Simulation summary

PBEsol gives the (010) surface of ZnGeN2 in P21/c (6.4 Å film) an ionization energy of 5.83 eV.

PBEsol predicts that a thin film exposing the (110) face of ordered Mg0.5Zn0.5O (about 8 Å thick ({100} on the underlying cubic axes), with Be for the outermost Zn) has an ionization energy of 5.59 eV.